Calculated properties

Task: estimate the DFT-HSE06 result for a substitutional ruthenium impurity at the indium site (RuIn) in c-diindium trioxide (at (0, 0, 0), Wyckoff 8a).
Answer: zero phonon line (electron capture at charge +2) 1.36 eV, relaxation energy (electron capture at charge +2) 0.64 eV, mean phonon energy (electron capture at charge +2) 73 meV, lower bound on the Huang Rhys factor (electron capture at charge +2) 8.9, classical barrier to nonradiative capture (electron capture at charge +2) 0.20 eV and emission peak if radiative (electron capture at charge +2) 0.72 eV

Task: estimate the DFT-r2SCAN result for the (111) facet of B2 TiRh (terminated by Ti over Rh and, on the other side, terminated by Rh over Ti).
Answer: mean surface energy 1.98 J/m² and mean tensile surface stress averaged over directions 1.7 N/m

Q: What does r²SCAN+rVV10 give for the (110) facet of Mg4Te3S (Pmn21, no. 31) (terminated by Te over Mg and Te, from the bulk band edges)?
A: The electron affinity is 3.22 eV.

Q: What does DD-RSH-CAM give for a substitutional lithium impurity at the cadmium site (LiCd) in CdGeAsP (Cc, no. 9)?
A: The transition level above valence band (0/-1) is 0.01 eV and the transition level below conduction band (0/-1) is 1.07 eV.

Task: estimate the DFT-r2SCAN result for a hydrogen–hydrogen defect pair (H_i–H_i) in theta-aluminum(III) oxide.
Answer: transition level above valence band (+2/0) 2.53 eV and transition level above valence band (0/-2) 4.22 eV

Task: estimate the r²SCAN+U result for the (01-12) facet of 3R-silver iron oxide (terminated by O over AgFe).
Answer: computed gap at face 1.35 eV

Q: What does r²SCAN+rVV10 give for the (001) surface of BaLaAlTe4 (P21/m) (ending in Ba over Te, from the bulk band edges)?
A: The ionization potential is 3.15 eV.

Task: estimate the DFT-HSE06 result for the (100) facet of LiInP2O7 (lithium indium pyrophosphate) (P21, no. 4) (terminated by O over O, from the bulk band edges).
Answer: electron affinity 2.59 eV